Calculated properties

| Compound | Symmetry | Theory | Result |
|---|---|---|---|
| KYb2F7 | Cmmm | r2SCAN | spontaneous polarization 0.0 μC/cm² |
| AuBrF6 | P2_1 | r2SCAN+rVV10 | spontaneous polarization 1.4 μC/cm²; upper bound on the polarization switching barrier 7.1 meV atom⁻¹; upper bound to the double-well depth of the polar distortion 7.1 meV atom⁻¹; total-energy difference E(nonpolar reference) − E(polar) 7.1 meV atom⁻¹ |